Simulation summary

| Formula | System | Functional | Remark | Core-level Hf 4f7/2 binding energy (from the vacuum level of the adsorbate-free surface, calibrated to one measured line) [eV] |
|---|---|---|---|---|
| non-crystalline HfO2 carrying 6.7 OH per nm² of surface | surface Hf atom (bonded to 6 O, and to N of the adsorbate; 3.2 Å below the adsorbate-free surface's top heavy atom) beside intact adsorbed NMe3, areal coverage of 0.84 per square nanometer | HSE06 ΔSCF on r2SCAN+rVV10 geometries | its lab check passed, but had no case like this; one small patch, and a learned potential made the glass; its calibration, in a metal, may not carry over; less sure for a transition metal in a compound | 20.77 |